1. SrAuCuSi2 in I-4m2: PET-OMAD-S (machine-learned potential) second-order elastic constant C44 62.72 GPa, Voigt-Reuss-Hill Poisson ratio ν_VRH 0.260, speed of sound (longitudinal, polycrystalline) 4.647 km s⁻¹, polycrystalline transverse sound velocity 2.645 km s⁻¹, Debye temperature from elastic wave velocities 333.5 K
2. WRh2Al3 in P4/mmm: PET-MAD-S 1.6 (machine-learned potential) second-order elastic constant C44 129.2 GPa, Voigt-Reuss-Hill Poisson ratio ν_VRH 0.279, speed of sound (longitudinal, polycrystalline) 5.856 km s⁻¹, polycrystalline transverse sound velocity 3.240 km s⁻¹, Debye temperature from elastic wave velocities 447.4 K
3. CdHg4Te5 in R3m: Stillinger-Weber (force field) second-order elastic constant C44 13.89 GPa, Voigt-Reuss-Hill Poisson ratio ν_VRH 0.338, speed of sound (longitudinal, polycrystalline) 2.870 km s⁻¹, polycrystalline transverse sound velocity 1.422 km s⁻¹, Debye temperature from elastic wave velocities 147.0 K
4. YAgTe2 in P-3m1: DFT (LDA) second-order elastic constant C44 28.75 GPa, Voigt-Reuss-Hill Poisson ratio ν_VRH 0.322, speed of sound (longitudinal, polycrystalline) 3.762 km s⁻¹, polycrystalline transverse sound velocity 1.928 km s⁻¹, Debye temperature from elastic wave velocities 215.2 K
5. InGa3TiSb5 in R3m: PET-OMat-S (machine-learned potential) second-order elastic constant C44 10.99 GPa, Voigt-Reuss-Hill Poisson ratio ν_VRH 0.341, speed of sound (longitudinal, polycrystalline) 3.444 km s⁻¹, polycrystalline transverse sound velocity 1.693 km s⁻¹, Debye temperature from elastic wave velocities 178.7 K
6. CdGa4Sb4Te in R3m: DFT-PBEsol second-order elastic constant C44 22.87 GPa, Voigt-Reuss-Hill Poisson ratio ν_VRH 0.272, speed of sound (longitudinal, polycrystalline) 3.849 km s⁻¹, polycrystalline transverse sound velocity 2.155 km s⁻¹, Debye temperature from elastic wave velocities 230.8 K
7. TiTaNiAu in P4mm: SevenNet-l3i5 (machine-learned potential) second-order elastic constant C44 43.81 GPa, Voigt-Reuss-Hill Poisson ratio ν_VRH 0.414, speed of sound (longitudinal, polycrystalline) 4.349 km s⁻¹, polycrystalline transverse sound velocity 1.666 km s⁻¹, Debye temperature from elastic wave velocities 223.2 K
8. RuPdP in F-43m: BLYP second-order elastic constant C44 32.40 GPa, Voigt-Reuss-Hill Poisson ratio ν_VRH 0.346, speed of sound (longitudinal, polycrystalline) 5.300 km s⁻¹, polycrystalline transverse sound velocity 2.571 km s⁻¹, Debye temperature from elastic wave velocities 344.2 K
9. MoRu3Al2 in P4/mmm: SevenNet-l3i5 (machine-learned potential) second-order elastic constant C44 72.03 GPa, Voigt-Reuss-Hill Poisson ratio ν_VRH 0.346, speed of sound (longitudinal, polycrystalline) 5.441 km s⁻¹, polycrystalline transverse sound velocity 2.641 km s⁻¹, Debye temperature from elastic wave velocities 364.1 K
10. CaMgZn2Al in I-4m2: MACE-MPA-0 (machine-learned potential) second-order elastic constant C44 30.35 GPa, Voigt-Reuss-Hill Poisson ratio ν_VRH 0.294, speed of sound (longitudinal, polycrystalline) 4.754 km s⁻¹, polycrystalline transverse sound velocity 2.566 km s⁻¹, Debye temperature from elastic wave velocities 309.0 K
11. GaB2P2Sb in P3m1: DFT-PBEsol second-order elastic constant C44 73.61 GPa, Voigt-Reuss-Hill Poisson ratio ν_VRH 0.201, empirical Vickers hardness estimate 12.26 GPa, speed of sound (longitudinal, polycrystalline) 6.851 km s⁻¹, polycrystalline transverse sound velocity 4.190 km s⁻¹, Debye temperature from elastic wave velocities 541.4 K
12. MgGePAs in R3m: PET-OMat-S (machine-learned potential) second-order elastic constant C44 18.79 GPa, Voigt-Reuss-Hill Poisson ratio ν_VRH 0.308, speed of sound (longitudinal, polycrystalline) 4.750 km s⁻¹, polycrystalline transverse sound velocity 2.502 km s⁻¹, Debye temperature from elastic wave velocities 286.1 K
13. Y2SiSe in I41/amd: MACE-MPA-0 (machine-learned potential) second-order elastic constant C44 28.54 GPa, Voigt-Reuss-Hill Poisson ratio ν_VRH 0.229, speed of sound (longitudinal, polycrystalline) 5.135 km s⁻¹, polycrystalline transverse sound velocity 3.045 km s⁻¹, Debye temperature from elastic wave velocities 344.2 K
14. ScHfPtZn in P4mm: PET-OMAD-S (machine-learned potential) second-order elastic constant C44 60.87 GPa, Voigt-Reuss-Hill Poisson ratio ν_VRH 0.329, speed of sound (longitudinal, polycrystalline) 3.848 km s⁻¹, polycrystalline transverse sound velocity 1.945 km s⁻¹, Debye temperature from elastic wave velocities 249.2 K
15. Co2Pt2CuAl in P4mm: EAM (force field) (remark: doubtful: it relaxed to a cell whose proportions differ from the given one's by over 8%) second-order elastic constant C44 72.53 GPa, Voigt-Reuss-Hill Poisson ratio ν_VRH 0.343, speed of sound (longitudinal, polycrystalline) 4.197 km s⁻¹, polycrystalline transverse sound velocity 2.049 km s⁻¹, Debye temperature from elastic wave velocities 289.7 K
16. RbAuS in P-6m2: MACE-MPA-0 (machine-learned potential) second-order elastic constant C44 12.11 GPa, Voigt-Reuss-Hill Poisson ratio ν_VRH 0.327, speed of sound (longitudinal, polycrystalline) 2.949 km s⁻¹, polycrystalline transverse sound velocity 1.496 km s⁻¹, Debye temperature from elastic wave velocities 163.2 K
17. Rb2Pt in Fm-3m: DFT (LDA) second-order elastic constant C44 4.11 GPa, Voigt-Reuss-Hill Poisson ratio ν_VRH 0.371, speed of sound (longitudinal, polycrystalline) 2.306 km s⁻¹, polycrystalline transverse sound velocity 1.042 km s⁻¹, Debye temperature from elastic wave velocities 106.1 K
18. WMoPt2 in I4/mmm: PET-OMAD-S (machine-learned potential) second-order elastic constant C44 184.8 GPa, Voigt-Reuss-Hill Poisson ratio ν_VRH 0.277, speed of sound (longitudinal, polycrystalline) 5.183 km s⁻¹, polycrystalline transverse sound velocity 2.881 km s⁻¹, Debye temperature from elastic wave velocities 387.8 K
19. Sr2AuP in R3m: PET-OMAD-S (machine-learned potential) second-order elastic constant C44 19.16 GPa, Voigt-Reuss-Hill Poisson ratio ν_VRH 0.305, speed of sound (longitudinal, polycrystalline) 3.226 km s⁻¹, polycrystalline transverse sound velocity 1.709 km s⁻¹, Debye temperature from elastic wave velocities 182.4 K
20. Sc2ZnO4 in R3m: rigid-ion Morse (force field) second-order elastic constant C44 70.51 GPa, Voigt-Reuss-Hill Poisson ratio ν_VRH 0.351, speed of sound (longitudinal, polycrystalline) 7.577 km s⁻¹, polycrystalline transverse sound velocity 3.626 km s⁻¹, Debye temperature from elastic wave velocities 524.5 K
21. CaTi2Ir2 in I4/mmm: SevenNet-l3i5 (machine-learned potential) second-order elastic constant C44 22.72 GPa, Voigt-Reuss-Hill Poisson ratio ν_VRH 0.418, speed of sound (longitudinal, polycrystalline) 4.131 km s⁻¹, polycrystalline transverse sound velocity 1.549 km s⁻¹, Debye temperature from elastic wave velocities 193.4 K
22. Hg3SSe2 in I-4m2: DFT-PBEsol second-order elastic constant C44 21.99 GPa, Voigt-Reuss-Hill Poisson ratio ν_VRH 0.377, speed of sound (longitudinal, polycrystalline) 3.048 km s⁻¹, polycrystalline transverse sound velocity 1.356 km s⁻¹, Debye temperature from elastic wave velocities 150.7 K
23. TeAsBr in P6_3mc: MACE-MPA-0+D3(BJ) (machine-learned potential) second-order elastic constant C44 7.20 GPa, Voigt-Reuss-Hill Poisson ratio ν_VRH 0.264
24. TaTiMn4 in F-43m: DFT-PBEsol second-order elastic constant C44 86.34 GPa, maximum local spin moment 0.526 Bohr magnetons, Voigt-Reuss-Hill Poisson ratio ν_VRH 0.354, speed of sound (longitudinal, polycrystalline) 5.686 km s⁻¹, polycrystalline transverse sound velocity 2.701 km s⁻¹, Debye temperature from elastic wave velocities 390.1 K
25. SrGeS2 in R-3m: PET-OMat-S (machine-learned potential) second-order elastic constant C44 46.26 GPa, Voigt-Reuss-Hill Poisson ratio ν_VRH 0.244, speed of sound (longitudinal, polycrystalline) 5.095 km s⁻¹, polycrystalline transverse sound velocity 2.964 km s⁻¹, Debye temperature from elastic wave velocities 338.3 K
26. InPO2 in R-3m: SevenNet-l3i5 (machine-learned potential) (remark: doubtful: it relaxed to a cell whose proportions differ from the given one's by over 8%) second-order elastic constant C44 21.92 GPa, Voigt-Reuss-Hill Poisson ratio ν_VRH 0.380, speed of sound (longitudinal, polycrystalline) 5.459 km s⁻¹, polycrystalline transverse sound velocity 2.405 km s⁻¹, Debye temperature from elastic wave velocities 324.3 K
27. Ti2Rh2BiAs in P-4m2: PET-OMAD-S (machine-learned potential) second-order elastic constant C44 54.12 GPa, Voigt-Reuss-Hill Poisson ratio ν_VRH 0.337, speed of sound (longitudinal, polycrystalline) 4.981 km s⁻¹, polycrystalline transverse sound velocity 2.470 km s⁻¹, Debye temperature from elastic wave velocities 314.3 K
28. Zn2Ge in Fm-3m: DFT (LDA) second-order elastic constant C44 20.09 GPa, Voigt-Reuss-Hill Poisson ratio ν_VRH 0.415, speed of sound (longitudinal, polycrystalline) 3.862 km s⁻¹, polycrystalline transverse sound velocity 1.474 km s⁻¹, Debye temperature from elastic wave velocities 193.7 K
29. CsRb2ScP2O8 in P-3m1: SevenNet-l3i5 (machine-learned potential) second-order elastic constant C44 23.14 GPa, Voigt-Reuss-Hill Poisson ratio ν_VRH 0.284, speed of sound (longitudinal, polycrystalline) 4.941 km s⁻¹, polycrystalline transverse sound velocity 2.713 km s⁻¹, Debye temperature from elastic wave velocities 356.5 K
30. Ru4RhAl5 in P4/mmm: PET-OMat-S (machine-learned potential) second-order elastic constant C44 117.8 GPa, Voigt-Reuss-Hill Poisson ratio ν_VRH 0.280, speed of sound (longitudinal, polycrystalline) 6.442 km s⁻¹, polycrystalline transverse sound velocity 3.562 km s⁻¹, Debye temperature from elastic wave velocities 495.6 K
31. FeCu2Ga4 in I4/mmm: DFT-HSE06 second-order elastic constant C44 64.37 GPa, Voigt-Reuss-Hill Poisson ratio ν_VRH 0.278, speed of sound (longitudinal, polycrystalline) 5.040 km s⁻¹, polycrystalline transverse sound velocity 2.794 km s⁻¹, Debye temperature from elastic wave velocities 383.5 K
32. AgCuAl4 in R-3m: PET-MAD-S 1.6 (machine-learned potential) second-order elastic constant C44 47.51 GPa, Voigt-Reuss-Hill Poisson ratio ν_VRH 0.294, speed of sound (longitudinal, polycrystalline) 5.977 km s⁻¹, polycrystalline transverse sound velocity 3.229 km s⁻¹, Debye temperature from elastic wave velocities 415.1 K